Calculations on a Ga atom (bonded to 4 O; 2.95 Å from the defect) at interstitial H (charge -1; as a hydroxyl; nearest metals Zn at 2.6 Å, In at 2.7 Å, Ga at 2.7 Å, Zn at 2.8 Å and Ga at 2.9 Å) in low-density amorphous structure of InGaZnO₄ at 4.75 grams per cubic centimetre with r²SCAN (remark: not checked against measurements; a learned potential made the glass; metals trap two of the electrons, and in HSE06 such forms are almost never as stable as charge +1; includes a lasting rearrangement of the glass; without the cell's charged background, about 0.2 eV higher per unit of positive charge; with the core hole its sign may differ) yield a Ga 1s XPS binding energy shift (initial-state approximation) referenced to the mean of all Ga sites in the defect-free film of -0.10 eV and an initial-state Ga 1s core-level binding energy shift relative to the same atom in the defect-free structure of -0.20 eV.